Simulation summary

HSE06@PBE gives HCl phase III a calculated E_g of 7.25 eV.